Simulation summary

## Ge6 Pt4 Sc5 (Immm)
DFT-r2SCAN results
shortest Ge–Ge bond length: 2.44 Å
minimum Pt–Ge interatomic distance: 2.46 Å
minimum Sc–Ge interatomic distance: 2.74 Å

## B2 In1 Rh5 Zr2 (P4/mbm)
DFT-r2SCAN results
reflectance at 450 nm: 47 %
reflectance at 550 nm: 48 %
reflectance at 633 nm: 54 %
reflectance at 650 nm: 55 %

## Cr1 Ni2 Pd1 (P4/mmm)
DFT-r2SCAN results
minimum Cr–Ni interatomic distance: 2.59 Å
minimum Ni–Pd interatomic distance: 2.59 Å

## Ni8 Pt2 Zn1 (C2/m)
DFT-r2SCAN results
electronic DOS at the Fermi energy: 0.91 per eV per atom

## Cl8 Cr1 Rb1 Sn2 (P-1)
DFT-HSE06 results
calculated energy gap: 2.90 eV

## Pa1 S8 Sc3 Tl3 (R-3m)
r²SCAN+rVV10 results
effective mass of electrons: 1.50 m_e

## Nb2 Sn1 Ti3 (Cmmm)
DFT-r2SCAN results
magnetization M: 0.00 μB/atom

## ScHfCu4 (P4/mmm)
DFT-r2SCAN results
ρλ along the worst axis: 56.6 ×10⁻¹⁶ Ω m²
degree of transport spin polarisation: -22 %

## Ba6 Mg5 Zn1 (Cmmm)
DFT-r2SCAN results
Ba 5p orbital occupancy per atom: 6.0
normalized first moment of the occupied Ba 5p projected density of states about E_F: -14.23 eV
Zn 3d orbital occupancy per atom: 10
normalized first moment of the occupied Zn 3d projected density of states about E_F: -7.15 eV

## Ga4 Ni5 Zn1 (P4/mmm)
DFT-r2SCAN results
E_form: -0.34 eV/atom

## Mg6ZnGa5 (Cmmm)
DFT-r2SCAN results
reflectance at 450 nm: 79 %
reflectance at 550 nm: 69 %
reflectance at 633 nm: 74 %
reflectance at 650 nm: 72 %

## F5 Np1 Rb1 (C2/c)
r²SCAN+U results
calculated smallest direct gap: 2.81 eV
calculated SOC-corrected band gap: 2.67 eV

## Al1 Pt2 Sr2 Zn1 (Ibam)
DFT-r2SCAN results
reflectance at 450 nm: 45 %
reflectance at 550 nm: 63 %
reflectance at 633 nm: 63 %
reflectance at 650 nm: 63 %

## Fe2 La2 O7 (Fd-3m)
r²SCAN+U results
La 5d orbital occupancy per atom: 1.1
normalized first moment of the occupied La 5d projected density of states about E_F: -2.98 eV
La 4f orbital occupancy per atom: 0.2
normalized first moment of the occupied La 4f projected density of states about E_F: -2.04 eV
Fe 3d orbital occupancy per atom: 5.6
normalized first moment of the occupied Fe 3d projected density of states about E_F: -5.94 eV

## Sr2CaMgSe4 (P2/m)
r²SCAN+rVV10 results
bulk modulus B_0: 52 GPa

## La1 P1 Ru2 Si1 (I4mm)
DFT-r2SCAN results
real dielectric function ε_1(633 nm): 8.1
ε″(633 nm): 13

## Ti8Nb (I4/mmm)
DFT-r2SCAN results
CIE L*: 77
a*: 2
colour coordinate b*: 1
chroma (C*_ab): 3

## C9H16CuN2O7 (P-1)
r²SCAN+rVV10 results
minimum H–O interatomic distance: 0.97 Å
minimum N–H interatomic distance: 1.02 Å
minimum H–C interatomic distance: 1.08 Å
minimum C–O interatomic distance: 1.24 Å
minimum N–C interatomic distance: 1.34 Å
minimum Cu–O interatomic distance: 1.95 Å

## K1 Pa1 Pb1 S4 (Imma)
r²SCAN+rVV10 results
electron m* (∥ a): 2.8 m_e
electron effective mass along [010]: 41 m_e

## antifluorite K2Se
r²SCAN+rVV10 shifted to the HSE06 gap results
direct absorption onset at α = 10 μm⁻¹: 3.79 eV
absorption coefficient at 589 nm from direct transitions: 0.00 per μm
ideal solar cell efficiency for a 0.5 μm thick absorber with direct absorption only: 2.6 %

## C6H16Br6N4O4Re (P-1)
r²SCAN+rVV10 results
hole mass parallel to the c-axis: 2.4 m_e
effective mass of holes at an angle of 16° to [111]: 33 m_e
effective mass of holes at an angle of 11° to [1−10]: 36 m_e

## Au1 Fe1 Sb4 (P21/c)
DFT-r2SCAN results
electronic DOS at the Fermi energy: 0.40 per eV per atom

## Ca5 Mn4 O9 (Cm)
DFT-HSE06 results
calculated energy gap: 3.88 eV

## Mg3 S1 Se2 (Cc)
r²SCAN+rVV10 results
rigidity modulus: 18.2 GPa
modulus of elasticity: 49.2 GPa
lateral contraction ratio ν: 0.35
ρ_calc: 2.93 g/cm3
modulus of hydrostatic compression: 54.0 GPa
universal elastic anisotropy index: 1.4